DFT results

| Formula | Symmetry | Theory | Result |
|---|---|---|---|
| Ca₄TeSF₄ | C2/m | DFT-PBEsol | VRH shear modulus G 27.54 GPa; polycrystalline Young's modulus (Hill) 68.39 GPa; νH 0.242; longitudinal sound velocity vl (polycrystalline) 4.853 km s⁻¹; transverse elastic wave velocity in the polycrystal 2.833 km s⁻¹ |
| GeSi11 | P-4m2 | PET-OMat-S (machine-learned potential) | VRH shear modulus G 59.08 GPa; polycrystalline Young's modulus (Hill) 143.8 GPa; elastic tensor component C11 172.7 GPa; elastic tensor component C12 27.54 GPa; elastic tensor component C13 54.33 GPa; elastic tensor component C33 144.0 GPa |
| CdIn2SiAs4 | I-42m | PET-OMAD-S (machine-learned potential) | VRH shear modulus G 27.17 GPa; polycrystalline Young's modulus (Hill) 70.46 GPa; elastic tensor component C11 83.59 GPa; elastic tensor component C12 46.78 GPa; elastic tensor component C13 45.63 GPa; elastic tensor component C33 77.17 GPa |
| Hf₂In | P6₃/mmc | PET-OMAD-S (machine-learned potential) | VRH shear modulus G 50.82 GPa; polycrystalline Young's modulus (Hill) 131.8 GPa; elastic tensor component C11 185.2 GPa; elastic tensor component C12 98.72 GPa; elastic tensor component C13 45.72 GPa; elastic tensor component C33 223.8 GPa |